compound  symmetry  case  method  remark  result
alpha-alumina  R-3c  calcium on the aluminum site (CaAl), net spin 3 μB at charge +2 and 2 μB at charge +1  r2SCAN meta-GGA  the spin is unsure; one charge would lose its carrier to a band; from an extrapolated curve; such values missed their lab check  reorganisation energy λ for q = +2, starting at the q = +1 equilibrium geometry 0.56 eV; Huang–Rhys factor S for relaxation in charge state +2 from the geometry of charge state +1 8.0
α-silicon nitride  -  zinc on the silicon site (ZnSi), on the 6c site with 4 N neighbours at a mean 1.73 Å  HSE06 hybrid DFT  -  spectral width of the emission at T = 300 K (e⁻ capture, initial q = -1) 0.68 eV